We ran SevenNet-l3i5 (machine-learned potential) on a neutral Ti vacancy in TiMoS4 (space group P-6m2) (24-atom cell, from the pure elements) (remark: doubtful: it includes the strain energy of another functional's geometry) and found that its formation energy E_f is 4.31 eV.